Calculated properties

Q: What does PBEsol give for AgPt2IrMo4 (Pmm2, no. 25) (+1.5% biaxial strain in the (001) plane)?
A: The N(E) within ~0.2 eV of EF is 0.752 states/eV per atom.

Task: estimate the LDA (VWN) result for Co6NbTa (P-6m2, no. 187).
Answer: N(E) within ~0.2 eV of EF 0.975 states/eV per atom

Task: estimate the LDA (VWN) result for Ge2Au2Te5 (P-3m1, no. 164) (remark: doubtful).
Answer: N(E) within ~0.2 eV of EF 0.435 states/eV per atom

Q: What does PBEsol give for Al4CuNi3 (P4/mmm, no. 123) (+1.5% uniaxial strain along [001])?
A: The N(E) within ~0.2 eV of EF is 0.306 states/eV per atom, the energy relative to the unstrained structure is 1.266 meV atom⁻¹ and the σ_uniaxial (tensile > 0) is 2.083 GPa.

Q: What does PBE give for Nb2TaHfSi4 (Pmmm, no. 47)?
A: The N(E) within ~0.2 eV of EF is 0.450 states/eV per atom.

Task: estimate the r²SCAN result for Ge2SbGaTe5 (P3m1) (+1% biaxial strain in the (0001) plane) (remark: doubtful).
Answer: N(E) within ~0.2 eV of EF 0.211 states/eV per atom

Q: What does PBEsol give for Zn3PSb (Pmm2, no. 25)?
A: The N(E) within ~0.2 eV of EF is 0.177 states/eV per atom.

Q: What does r²SCAN give for PtSnTe4 (P2/m, no. 10)?
A: The N(E) within ~0.2 eV of EF is 0.357 states/eV per atom.

Task: estimate the PBEsol result for CdPb2 (I4/mmm, no. 139) (on the lattice of Pb2In) (remark: doubtful).
Answer: N(E) within ~0.2 eV of EF 0.541 states/eV per atom

Q: What does rVV10 give for L12 AgCu3 (+1% biaxial strain in the (001) plane)?
A: The N(E) within ~0.2 eV of EF is 0.281 states/eV per atom.

Q: What does PBEsol give for TiWO4 (Cmmm, no. 65) (+1.5% shear strain between [010] and [100])?
A: The N(E) within ~0.2 eV of EF is 0.584 states/eV per atom, the energy relative to the unstrained structure is 0.347 meV atom⁻¹ and the tangential stress is 0.699 GPa.

Task: estimate the PBEsol result for NiAl5 (C2/m) (+4.5% biaxial strain in the (001) plane, other dimensions held).
Answer: N(E) within ~0.2 eV of EF 0.417 states/eV per atom and half-trace of the in-plane stress tensor (compression negative) 8.349 GPa

Q: What does PBEsol give for TiScLa2O6 (P4/mmm, no. 123) (at 8 GPa)?
A: The N(E) within ~0.2 eV of EF is 0.383 states/eV per atom.

Task: estimate the PBEsol result for Al2Ru3Y (P6/mmm, no. 191).
Answer: N(E) within ~0.2 eV of EF 1.206 states/eV per atom

Q: What does LDA give for InB3N3As (Pmm2, no. 25)?
A: The N(E) within ~0.2 eV of EF is 0.198 states/eV per atom.

Task: estimate the SCAN result for VCrP2 (Imm2, no. 44).
Answer: N(E) within ~0.2 eV of EF 0.576 states/eV per atom and mean Fermi velocity ⟨vF⟩ 3.030 10⁵ m/s